r²SCAN gives an In atom (neighbours O at 2.09, 2.17, 2.17, 2.23 and 2.53 Å; H at 1.86 Å; nearest metal Zn at 3.01 Å; 1.86 Å from the defect) at an O vacancy holding one H (charge +1; as H on metal; the missing O was bonded to 2 In and 1 Zn; nearest metals In at 2.1 Å, In at 2.1 Å, Zn at 2.3 Å, Ga at 2.9 Å and Zn at 3.1 Å) in amorphous InGaZnO4 (a-InGaZnO4) (remark: such values missed their lab check, which had only other elements; a learned potential made the glass; the structure isn't a minimum in HSE06) a C_Q(¹¹⁵In) of 202 MHz and a η_Q of 0.78.